## near-interface N vacancy in Al<sub>2</sub>O<sub>3</sub>/Al<sub>0.25</sub>Ga<sub>0.75</sub>N(0001), Al<sub>0.25</sub>Ga<sub>0.75</sub>N side of interface 2, the N-face (000-1) of Al<sub>0.25</sub>Ga<sub>0.75</sub>N facing Al<sub>2</sub>O<sub>3</sub>, 6.1 Å in, 1 Al and 3 Ga neighbours
TASK results
remark: one site in one model; the same calculation in HSE06 missed its lab check
transition level above valence band of Al0.25Ga0.75N (+3/+1): 0.13 eV
transition level above valence band of Al0.25Ga0.75N (+1/0): 2.85 eV
transition level above valence band of Al0.25Ga0.75N (0/-1): 3.08 eV